orthorhombic CuBa2O3 (space group Immm), Y_Ba, doped with 10% yttrium / HSE06 / D(E) averaged from about 0.4 eV below to about 0.4 eV above EF 0.060 states/eV per atom
hexagonal Zr5Ge3 (space group P6_3/mcm), Mn_Zr (8-fold site), 1 out of 20 / PBEsol / D(E) averaged from about 0.4 eV below to about 0.4 eV above EF 0.589 states/eV per atom / near-EF spin polarization 5.08 % / net magnetic moment of the simulation cell (spin only) 2.354 Bohr magnetons / maximum site-projected spin moment 2.519 Bohr magnetons
Mg12AuIn3 (space group P4/mmm), neutral In vacancy (site 2 of 2), 32-atom cell / HSE06 / D(E) averaged from about 0.4 eV below to about 0.4 eV above EF 0.368 states/eV per atom
monoclinic BiTi3 (space group C2/c) / HSE06 / D(E) averaged from about 0.4 eV below to about 0.4 eV above EF 0.676 states/eV per atom